First-principles data

PdY5Se4 (space group C2/m) by r²SCAN => Drude plasma energy ħΩ_p 2.48 eV, square root of the mean-square Fermi velocity 3.30 ×10⁵ m/s, resistivity–mean free path product (ρλ) 30.1 ×10⁻¹⁶ Ω m², smallest principal plasma frequency 1.74 eV, largest principal plasma frequency 2.82 eV, resistivity × MFP along the best axis 23.9 ×10⁻¹⁶ Ω m²
Pt12TiSc3 (space group P4/mmm) by r²SCAN => Drude plasma energy ħΩ_p 3.97 eV, square root of the mean-square Fermi velocity 3.93 ×10⁵ m/s, resistivity–mean free path product (ρλ) 14.1 ×10⁻¹⁶ Ω m², smallest principal plasma frequency 3.68 eV, largest principal plasma frequency 4.10 eV, resistivity × MFP along the best axis 13.1 ×10⁻¹⁶ Ω m²
NiTa4Ge (space group I422) by r²SCAN => Drude plasma energy ħΩ_p 2.02 eV, square root of the mean-square Fermi velocity 2.33 ×10⁵ m/s, resistivity–mean free path product (ρλ) 31.2 ×10⁻¹⁶ Ω m², smallest principal plasma frequency 1.83 eV, largest principal plasma frequency 2.36 eV, resistivity × MFP along the best axis 22.6 ×10⁻¹⁶ Ω m²
SnPd2Y (space group Fm-3m) by r²SCAN => Drude plasma energy ħΩ_p 4.65 eV, square root of the mean-square Fermi velocity 5.94 ×10⁵ m/s, resistivity–mean free path product (ρλ) 14.2 ×10⁻¹⁶ Ω m²
Cu3NbP4O16 (space group Pm) by r²SCAN => Drude plasma energy ħΩ_p 1.21 eV, square root of the mean-square Fermi velocity 2.88 ×10⁵ m/s, resistivity–mean free path product (ρλ) 97.1 ×10⁻¹⁶ Ω m², smallest principal plasma frequency 0.07 eV, largest principal plasma frequency 2.08 eV, resistivity × MFP along the best axis 32.5 ×10⁻¹⁶ Ω m²
SnAlZr2 (space group P2_1/m) by r²SCAN => Drude plasma energy ħΩ_p 3.35 eV, square root of the mean-square Fermi velocity 4.48 ×10⁵ m/s, resistivity–mean free path product (ρλ) 20.2 ×10⁻¹⁶ Ω m², smallest principal plasma frequency 2.60 eV, largest principal plasma frequency 4.30 eV, resistivity × MFP along the best axis 12.2 ×10⁻¹⁶ Ω m²
Sc3Al4 (space group Immm) by r²SCAN => Drude plasma energy ħΩ_p 3.68 eV, square root of the mean-square Fermi velocity 4.43 ×10⁵ m/s, resistivity–mean free path product (ρλ) 17.6 ×10⁻¹⁶ Ω m², smallest principal plasma frequency 2.58 eV, largest principal plasma frequency 5.00 eV, resistivity × MFP along the best axis 10.2 ×10⁻¹⁶ Ω m²
Pt2RhGa (space group Fmmm) by r²SCAN => Drude plasma energy ħΩ_p 3.45 eV, square root of the mean-square Fermi velocity 3.28 ×10⁵ m/s, resistivity–mean free path product (ρλ) 15.1 ×10⁻¹⁶ Ω m², smallest principal plasma frequency 3.18 eV, largest principal plasma frequency 3.82 eV, resistivity × MFP along the best axis 13.2 ×10⁻¹⁶ Ω m²
Al4InAu3Ca2 (space group P-4m2) by r²SCAN => Drude plasma energy ħΩ_p 5.51 eV, square root of the mean-square Fermi velocity 7.73 ×10⁵ m/s, resistivity–mean free path product (ρλ) 12.8 ×10⁻¹⁶ Ω m², smallest principal plasma frequency 4.37 eV, largest principal plasma frequency 6.00 eV, resistivity × MFP along the best axis 10.8 ×10⁻¹⁶ Ω m²
PtMnLi2O6 (space group C2) by r²SCAN => Drude plasma energy ħΩ_p 0.67 eV, square root of the mean-square Fermi velocity 0.95 ×10⁵ m/s, resistivity–mean free path product (ρλ) 108 ×10⁻¹⁶ Ω m², smallest principal plasma frequency 0.52 eV, largest principal plasma frequency 0.85 eV, resistivity × MFP along the best axis 68.3 ×10⁻¹⁶ Ω m²
AgHf2Sc (space group Pmma) by r²SCAN => Drude plasma energy ħΩ_p 3.09 eV, square root of the mean-square Fermi velocity 3.32 ×10⁵ m/s, resistivity–mean free path product (ρλ) 18.4 ×10⁻¹⁶ Ω m², smallest principal plasma frequency 2.56 eV, largest principal plasma frequency 3.36 eV, resistivity × MFP along the best axis 15.7 ×10⁻¹⁶ Ω m²
Sn4Sc3 (space group Cmcm) by r²SCAN => Drude plasma energy ħΩ_p 2.78 eV, square root of the mean-square Fermi velocity 4.23 ×10⁵ m/s, resistivity–mean free path product (ρλ) 28.4 ×10⁻¹⁶ Ω m², smallest principal plasma frequency 2.55 eV, largest principal plasma frequency 3.01 eV, resistivity × MFP along the best axis 24.7 ×10⁻¹⁶ Ω m²
Ir4Co2Fe3 (space group C2/m) by r²SCAN => Drude plasma energy ħΩ_p 2.96 eV, square root of the mean-square Fermi velocity 2.48 ×10⁵ m/s, resistivity–mean free path product (ρλ) 15.9 ×10⁻¹⁶ Ω m², smallest principal plasma frequency 2.28 eV, largest principal plasma frequency 3.51 eV, resistivity × MFP along the best axis 11.4 ×10⁻¹⁶ Ω m²
Pt2Ca3As3 (space group Cmcm) by r²SCAN => Drude plasma energy ħΩ_p 2.45 eV, square root of the mean-square Fermi velocity 4.63 ×10⁵ m/s, resistivity–mean free path product (ρλ) 40.9 ×10⁻¹⁶ Ω m², smallest principal plasma frequency 1.06 eV, largest principal plasma frequency 3.64 eV, resistivity × MFP along the best axis 21.4 ×10⁻¹⁶ Ω m²
Ag2AuIn (space group I-4m2) by r²SCAN => Drude plasma energy ħΩ_p 8.70 eV, square root of the mean-square Fermi velocity 14.1 ×10⁵ m/s, resistivity–mean free path product (ρλ) 9.26 ×10⁻¹⁶ Ω m², smallest principal plasma frequency 8.43 eV, largest principal plasma frequency 9.21 eV, resistivity × MFP along the best axis 8.28 ×10⁻¹⁶ Ω m²
Ag4AsSe3 (space group Cc) by r²SCAN => Drude plasma energy ħΩ_p 1.15 eV, square root of the mean-square Fermi velocity 2.70 ×10⁵ m/s, resistivity–mean free path product (ρλ) 104 ×10⁻¹⁶ Ω m², smallest principal plasma frequency 0.77 eV, largest principal plasma frequency 1.49 eV, resistivity × MFP along the best axis 68.7 ×10⁻¹⁶ Ω m²